Calculated properties

amorphous InGaZnO4 generated with a cooling rate of 3 K/ps, O atom (bonded to 1 In, 1 Ga and 1 Zn at 1.84 to 2.10 Å), defect-free quenched configuration #1 by r2SCAN with semicore states (remark: such values missed their lab check; a learned potential made the glass; the sign means little, as η is near 1) → ¹⁷O C_Q -3.87 MHz